Calculated properties

monoclinic gallium oxide, N_{O}-V_{O} associate, O sites: CN = 4 to Ga, d_avg = 2.01 Å, and CN = 3 to Ga, d_avg = 1.87 Å, M = 0 μB (q = +3), 1 μB (q = +2) / r²SCAN (remark: the pair isn't bound at some charges; one charge would lose its carrier to a band; from an extrapolated curve; such values missed their lab check) / E(q = +3, Req of q = +2) − E(q = +3, Req of q = +3): 1.58 eV / Huang–Rhys factor in charge state +3, starting from the geometry of charge state +2: 23 / E(q = +2, Req of q = +3) − E(q = +2, Req of q = +2): 3.41 eV / Huang–Rhys factor in charge state +2, starting from the geometry of charge state +3: 96
N(CH3)2 adlayer on the Al-terminated Ni2Al3(10-11) surface, slab cell with a surface area of 1.21 nm² / rev-vdW-DF2 / Φ at 5.8 adsorbates per nm²: 2.69 eV / mean Bader partial charge summed over each adsorbate, at 5.8 adsorbates per square nanometer: -0.90 e
SiHMe3 adsorbed on Si(111), with one Cl on each top Si atom, coverage 0.87 per nm², intact / rev-vdW-DF2//r2SCAN+rVV10 (remark: not checked against measurements) / adsorption energy (negative if bound): -0.28 eV
fluorinated m-HfO2(001) with 7.6 bridging F/nm², surface Hf atom (bonded to 4 O and 2 F, and to As of the adsorbate; 1.0 Å below the adsorbate-free surface's top heavy atom) beside intact adsorbed AsH3, surface coverage 0.95 nm⁻² / r2SCAN on r2SCAN+rVV10 geometries (remark: one of several forms of this termination; the surface is metastable, as it has a lower form) / ground-state Bader charge of Hf: 2.61 e / Hf Bader charge (core-hole state, incl. hole charge): 2.74 e
dried amorphous SiO2, with strained, exposed Si and 1.4 free OH per nm², reaction O-H* + Si2Cl6 → O-Si(SiCl3)Cl2* + HCl (first ligand exchange; SiCl3 = trichlorosilyl), 1.45 nm² cell / HSE06-D3(BJ)//r2SCAN+rVV10 with a CCSD(T) cluster correction (remark: r2SCAN+rVV10 missed its lab check on barriers; one patch of a glass that a learned potential made) / energy of the transition state with respect to the infinitely separated reactants: 0.13 eV / activation barrier for the reverse reaction, starting from the adsorbed products: 0.84 eV
Ta-site Zr in amorphous Ta4N, mean across local environments, one per site / RPBE on r2SCAN geometries (remark: not checked against measurements; a learned potential made the glass) / substitutional formation energy referenced to bulk Zr and bulk Ta: 0.03 eV
glassy GeSe2, reaction Se-Se + H2 → Se-H + H-Se of one molecule with one Se-Se bond, at one 2.41 Å bond picked for a low transition state, with the attacked Se bonded to 1 Ge and 1 Se, and the leaving Se to 1 Se and 1 Ge at an angle of 96° to the bond, at the transition state / r2SCAN+rVV10 (remark: a learned potential made the glass) / partial-Hessian imaginary frequency (remaining host atoms fixed): 319 1/cm / separation between the attacked Se and the departing Se: 4.36 Å / separation between the Se under attack and the incoming molecule's attacking H: 1.98 Å / r(attacking H···transferred H): 0.83 Å / d(Se_leaving–H_transferred): 1.99 Å
aluminum nitride, S_{N}-Zn_{Al} associate, charge +1, spin 1/2, about Cs symmetry, nucleus: N with 3 Al at 1.91 Å and 1 Zn at 2.14 Å, with the most spin / HSE06 / a_iso(¹⁴N): 16.5 MHz / nitrogen-14 anisotropic hyperfine parameter (A∥ − a)/2: 28.6 MHz / e²Qq/h (¹⁴N): 5.26 MHz / asymmetry parameter of the electric-field-gradient (EFG) tensor: 0.02 / integrated spin magnetization in the atom's Voronoi volume: 0.593 electrons / l = 0 projected spin population in the atom's PAW sphere: 0.014 electrons
hydroxylated (0001) slab of hexagonal La2O3 (OH coverage: 10.0 nm⁻²), surface O atom (bonded to H and 2 La; donating an H bond to S; 0.1 Å below the adsorbate-free surface's top heavy atom; one of 2 alike) beside reacted H2S (split into SH (on La) and H (on O)), surface coverage 0.83 nm⁻² / r2SCAN ΔSCF on r2SCAN+rVV10 geometries (remark: its lab check passed, but had no case like this; one of several forms of this termination; the surface is metastable, as it has a lower form; the substrate's O line converged slowly; other products may be lower; a little less sure, as it converged slowly) / oxygen 1s core-electron binding energy shift (ΔCEBE) from the same level in the substrate: 1.51 eV / final-state component of the O 1s CLS (referenced to the substrate line): 1.12 eV
V_O defect in the vicinity of the interface between Al2O3 and the As-terminated (001) surface of In0.5Ga0.5As, 2.8 Å into the amorphous Al2O3 from interface 1, the upper As-terminated (001) face of In0.5Ga0.5As against Al2O3, total charge 0, reaction: the O vacancy + H2 → 2 H on its cations / r2SCAN+rVV10 (remark: one path at one site in one model; not checked against measurements) / forward energy barrier: 0.95 eV / ETS − EFS: 1.72 eV / energy change of the reaction (products minus reactants): -0.76 eV
a single Nb adatom at a B step (with a triangular microfacet) of Pt(111) / transition-state theory on r2SCAN+rVV10 with PBEsol's prefactor (remark: this method missed its lab check on barriers; the adatom is metastable, as it's lower once it enters or rearranges the surface; the slab's magnetism may be an artefact) / Γ_hop per path on the terrace at 25 °C: 1.2e+09 s⁻¹ / Γ_hop per path on the terrace at 100 °C: 6.2e+09 s⁻¹ / Γ_hop per path on the terrace at 250 °C: 4e+10 s⁻¹ / Γ_hop per path on the terrace at 400 °C: 1.1e+11 s⁻¹
amorphous In-Zn mixed oxide with a molar In-to-Zn ratio of 1:3, O atom (neighbours Zn at 1.92 Å (which has 3 O), Zn at 2.01 Å (4 O), Zn at 2.05 Å (4 O), Zn at 2.07 Å (6 O); 2.24 Å from the defect) at an O vacancy with one H 3.2 Å away (charge -1; as H on metal; the missing O was bonded to 4 Zn; the metals nearest to the vacant site are Zn at 1.5 Å, Zn at 1.6 Å, Zn at 2.0 Å, Zn at 2.7 Å and Zn at 3.2 Å) / LAK on r2SCAN geometries (remark: such values missed their lab check; a learned potential made the glass; it may ionize in a larger cell; metals trap two of the electrons, and in HSE06 such forms are almost never as stable as charge +1) / ¹⁷O quadrupole coupling constant (C_Q): -2.71 MHz / EFG tensor asymmetry: 0.75
amorphous mixed oxide of indium, gallium and zinc in the atomic proportions 1:4:1, Ga atom (bonded to 5 O; 3.98 Å from the defect) at an O vacancy holding one H (charge +1; as H on metal; the missing O was bonded to 1 In, 1 Ga and 1 Zn; nearest metals Ga at 1.9 Å, In at 2.1 Å, Zn at 2.2 Å, Ga at 3.5 Å and Zn at 3.6 Å) / LAK on r2SCAN geometries (remark: such values missed their lab check; a learned potential made the glass; the sign means little, as η is near 1) / nuclear quadrupole coupling constant C_Q of ⁷¹Ga: -18.6 MHz
gas-phase abstraction Cu(hfac)(cod) + H → Cu(cyclo[CH2CH2CHCHCH2CHCHCH])(hfac) + H2, cod: 1,5-cyclooctadiene, hfac: hexafluoroacetylacetonate / PBE0-D3(BJ)//ωB97X-D3(BJ) (remark: the same calculation in ωB97M-V missed its lab check on transition metals' reaction enthalpies) / 298 K reaction enthalpy: -70.8 kJ mol⁻¹
disilicon dinitride oxide (Cmc2_1), Al_{Si}-B_{Si} associate, charge-state-specific ground-state geometry / DD-r2SCAN (remark: its two charges lie on unlike sites or axes; not checked against measurements) / (+/0) charge transition level above the VBM: 0.93 eV / dε(+1/0)/dP, referenced to the VBM: 17 meV/GPa / d(EC − ET)/dp, +1/0 level: 46 meV/GPa
gas-phase abstraction Sc(Me-amd)3 + H → Sc(CH3NC(CH2)NCH3)(Me-amd)2 + H2, Me-amd: N,N'-dimethylacetamidinate / PW6B95-D3(BJ)//ωB97X-D3(BJ) (remark: the same calculation in ωB97M-V missed its lab check on activation energies) / H(TS) − H(separated reactants) at 298 K on the doublet (S = 1/2) surface: 20.8 kJ mol⁻¹
hydroxyl-terminated α-Al2O3(0001) (bridging OH, 15.3 nm⁻²), ordered monolayer of the aminosilane C15H35NOSi (O-H* + R-SiMe2(NMe2) → O-SiMe2R* + HNMe2, R = 11-hydroxyundecyl), surface density 2.56 molecules per nm², 2 in each cell / rev-vdW-DF2 (remark: not checked against measurements) / energy of reaction per attached molecule starting from the unfunctionalised substrate and the gas (negative if downhill): -1.12 eV / ΔE_rxn per unit area (vs uncoated surface + gas, negative if exothermic): -2.9 eV/nm²
thermal ALD of CuAl2 on Al/Cu-terminated θ-CuAl2(101) from [CuI]3, then Al(CH3)3, then H2, doses: 10 Pa for 2 s then 100 Pa for 10 s then 100 Pa for 10 s, with 5 s purges / a mean-field microkinetic model on optB88-vdW//rev-vdW-DF2 (worse than guessing on published processes) (remark: this model missed its lab check; growth may be false or begin too cold, as the functionals may put it too far downhill; growth from the precursor alone may be false; saturation is unsure, as dense layers rebuild the surface; unlimited, CVD-like growth from an endless supply of gas, off the film's composition, with solid C favoured) / net Al gain per ALD cycle at a substrate temperature of 300 °C: 2.1 atoms/nm² / net Cu gain per ALD cycle at a substrate temperature of 300 °C: 240 atoms/nm² / net Al gain per ALD cycle at a substrate temperature of 400 °C: 90 atoms/nm² / net Cu gain per ALD cycle at a substrate temperature of 400 °C: 2000 atoms/nm²
adsorbed O2 on Ru(0001) with preadsorbed C2H5 at 4.9 per nm², slab cell with a surface area of 1.02 nm² / optB88-vdW//rev-vdW-DF2 (remark: the same calculation in rev-vdW-DF2 missed its lab check on clean surfaces; an adsorbed state may be short-lived; the layer has a lower arrangement that the search missed; the search may have missed a lower arrangement of the layer) / adsorption energy E_ads (negative = bound): -1.23 eV
V (Im-3m), F migration by the interstitial mechanism, under 1 bar of F2, as if the solution stayed dilute and no compound formed / r2SCAN+rVV10 + harmonic transition-state theory on rescaled r2SCAN geometries and vibrations (remark: not checked against measurements; run without spin, though r2SCAN would give the crystal moments; beyond the dilute limit, so only a formal value) / log₁₀[Φ/(atoms m⁻¹ s⁻¹)] at 100 °C: 42.8 / log₁₀[Φ/(atoms m⁻¹ s⁻¹)] at 400 °C: 31.7 / log₁₀[Φ/(atoms m⁻¹ s⁻¹)] at 800 °C: 26.6
rutile germanium dioxide (P4_2/mnm), Rh_{Ge}, charge -1, atom: O with 2 Ge at 1.84 to 1.85 Å and 1 Rh at 1.99 Å, 2.0 Å from the defect / HSE06 ΔSCF on r2SCAN geometries (remark: such values missed their lab check) / O 1s core-level shift (CLS) referenced to the ideal bulk crystal: -0.78 eV
an α-In2Se3-type monolayer of In2SeTe2 (Te-In-Se-In-Te from the bottom), uniform polarization reversal at fixed lattice / HSE06 on r2SCAN+rVV10 geometries (remark: not checked against measurements; not at this method's own saddle) / switching barrier: 111.08 meV per 5-atom cell
Si2H6* + I* → SiH3SiH2* + HI* on NbSi2(10-12) (Si termination, precovered with 5.2 I per nm²), slab cell with a surface area of 1.53 nm² / harmonic transition-state theory on RPBE//rev-vdW-DF2 (remark: the surface itself rearranges; an adsorbed state may be short-lived; the barrier may be too high, as the path starts above the reactants' lowest state; the layer rearranges into a higher form than its reference, and a lower one may exist) / log10(kf/s⁻¹) at 200 °C, per site at unit coverages: -24.6 / log10(kf/s⁻¹) at 300 °C, per site at unit coverages: -18.2 / log10(kf/s⁻¹) at 400 °C, per site at unit coverages: -13.7
the gas-phase dissociation SbMe2(NEtMe) → SbMe2 + NEtMe / B2GP-PLYP-D3(BJ)//ωB97X-D3(BJ) (remark: not checked against measurements) / bond strength (BDE, 0 K): 2.23 eV